Pt2AlGe [P21/c, monoclinic], (101) face by DFT-PBEsol => surface energy σ 1.51 J/m²
TaMo2Te4 [P-1, triclinic], (110) face by DFT-r2SCAN => surface energy σ 0.35 J/m²
TiBeGe [P63/mmc], (10-11) surface by DFT-r2SCAN => surface energy σ 1.83 J/m²
NaSc2S3 [P63/mmc, hexagonal], (10-11) face by DFT-r2SCAN => surface energy σ 0.77 J/m²
IrAsTe [P213], (201) surface by r2SCAN+rVV10 => surface energy σ 1.66 J/m²
Ac3Mg3Ni2Zn [P-62m], (10-11) surface, no spin by DFT-PBEsol => surface energy σ 0.92 J/m²
AlSF [P42/mmc], (001) surface by DFT-r2SCAN (remark: may be polar) => surface energy σ 2.62 J/m²
K16B8O21 [P1], (11-1) surface by DFT-r2SCAN => surface energy σ 0.40 J/m²